First-principles data

Sr2NiRh3Sn4 (P-4m2) | r²SCAN | spectral width of the indefinite-permittivity range 0.00 eV | avg. Im ε_inter for λ from 800 to 2500 nm 37
SrRhPdAl5 (Imm2) | r²SCAN | atomic volume 18.8 Å3/atom